First-principles data

Within r2SCAN + T-matrix, chromium substituting for carbon in 4H-SiC (P63mc, hexagonal) (4H, C(k) site, q = 0, 2 unpaired spins, Cr relaxes off-site to a geometry resembling Cr_i–V_C) (remark: not checked against measurements; leaves out scattering by the defect's spin or reorientation) is found to have a lowest frequency of resonant phonon scattering, identified from phase shifts, sharp or broad of 5.6 THz.
Within PBEsol (partly with r2SCAN force constants) + T-matrix, arsenic substituting for gallium in ZnInGaO4 (R3m, rhombohedral) (ordered cell, defect charge +2) (remark: not checked against measurements; the defect's scattering is probably a little low; a charged defect's resonance can depend on the cell's size; the real, disordered material conducts heat much less well) is found to have a lowest frequency of resonant phonon scattering, identified from phase shifts, sharp or broad of 4.8 THz.
An interstitial arsenic atom in Ge (charge state -1) was studied in HSE06 (partly with r2SCAN force constants) + T-matrix (remark: not checked against measurements; from a small supercell, whose images affect the defect strongly), where its lowest frequency of resonant phonon scattering, identified from phase shifts, sharp or broad equals 1.4 THz.
An interstitial phosphorus atom in α-Al2O3 (R-3c, rhombohedral) (charge state -1) was studied in r2SCAN + T-matrix (remark: not checked against measurements; the defect's scattering is probably a little low; a charged defect's resonance can depend on the cell's size), where its lowest frequency of resonant phonon scattering, identified from phase shifts, sharp or broad equals 4.1 THz.